DFT results

LAK on r2SCAN geometries gives In-site-doped InSb (F-43m) with 9.0×10²⁰ Zn atoms per cm³ (6.25% of that sublattice) (periodic array of neutral dopants, at the undoped r2SCAN+rVV10 lattice, no spin-orbit coupling) (remark: the same calculation in HSE06 missed its lab check) a theoretical hole-induced band gap change in the pristine host (jellium model, equal carrier density) of -0.004 eV, an increase in the absorption threshold energy on adding the same number of holes to the undoped host in jellium of 0.595 eV, an optical mass of the pristine host at the same hole density with compensating jellium of 0.408 mₑ and an unscreened ħω_p (undoped host, same hole concentration in jellium) of 1.75 eV.
LAK on r2SCAN geometries predicts that Al-site-doped AlAs (F-43m) with 3.4×10²⁰ Be atoms per cm³ (1.56% of that sublattice) (periodic array of neutral dopants, at the undoped r2SCAN lattice, no spin-orbit coupling) (remark: the same calculation in HSE06 missed its lab check) has a theoretical hole-induced band gap change in the pristine host (jellium model, equal carrier density) of 0.011 eV, an optical mass of the pristine host at the same hole density with compensating jellium of 0.554 mₑ and an unscreened ħω_p (undoped host, same hole concentration in jellium) of 0.922 eV.
HSE06 on r2SCAN geometries predicts that Zn2SnO4 (P4122) doped to 3.1×10²¹ cm⁻³ with W on the Zn sublattice (12.5% of sites) (periodic array of neutral dopants, site beside 6 O, at the undoped r2SCAN lattice, site symmetry 2, no spin-orbit coupling) (remark: this method missed its lab check) has a theoretical electron-induced band gap change in the pristine host (jellium model, equal carrier density) of -0.291 eV, a shift of the absorption edge to higher energy in the dopant-free host with the same number of extra electrons in jellium of 1.766 eV, an electron effective mass from the plasma frequency (undoped host in jellium, same n) of 0.539 mₑ and an unscreened plasma frequency of the undoped host with the same number of electrons in a jellium background of 2.81 eV.
TASK on r2SCAN geometries predicts that GaAlAs2 (space group P-4m2) in which Mg replaces 3.12% of the Al atoms (3.4×10²⁰ cm⁻³) (ordered alloy, periodic array of neutral dopants, at the undoped r2SCAN lattice, no spin-orbit coupling) (remark: the same calculation in HSE06 missed its lab check) has a theoretical hole-induced band gap change in the pristine host (jellium model, equal carrier density) of 0.007 eV, an optical mass of the pristine host at the same hole density with compensating jellium of 0.465 mₑ and an unscreened ħω_p (undoped host, same hole concentration in jellium) of 1.01 eV.
TASK on r2SCAN geometries gives Ga-site-doped GaAs (F-43m) with 6.9×10²⁰ Mn atoms per cm³ (3.12% of that sublattice) (periodic array of neutral dopants, at the undoped r2SCAN lattice, site symmetry -43m, no spin-orbit coupling) (remark: the same calculation in HSE06 missed its lab check) a theoretical hole-induced band gap change in the pristine host (jellium model, equal carrier density) of 0.009 eV, an increase in the absorption threshold energy on adding the same number of holes to the undoped host in jellium of 0.429 eV, an optical mass of the pristine host at the same hole density with compensating jellium of 0.402 mₑ and an unscreened ħω_p (undoped host, same hole concentration in jellium) of 1.54 eV.
TASK on r2SCAN geometries gives BAs (F-43m) with Be on 3.12% of the B sites (1.1×10²¹ cm⁻³) (periodic array of neutral dopants, at the undoped r2SCAN lattice, no spin-orbit coupling) (remark: the same calculation in HSE06 missed its lab check) a theoretical hole-induced band gap change in the pristine host (jellium model, equal carrier density) of 0.020 eV, an optical mass of the pristine host at the same hole density with compensating jellium of 0.312 mₑ and an unscreened ħω_p (undoped host, same hole concentration in jellium) of 2.25 eV.
LAK on r2SCAN geometries predicts that B-substituted R3m InGaZnO4 (Zn-site fraction 6.25%, dopant density 7.7×10²⁰ cm⁻³) (crystal with Ga and Zn in separate layers, periodic array of neutral dopants, at the undoped r2SCAN lattice, site symmetry m, no spin-orbit coupling) (remark: the same calculation in HSE06 missed its lab check; another form is close in energy, and other methods may prefer it) has a theoretical electron-induced band gap change in the pristine host (jellium model, equal carrier density) of 0.010 eV, a shift of the absorption edge to higher energy in the dopant-free host with the same number of extra electrons in jellium of 0.990 eV, an electron effective mass from the plasma frequency (undoped host in jellium, same n) of 0.393 mₑ and an unscreened plasma frequency of the undoped host with the same number of electrons in a jellium background of 1.64 eV.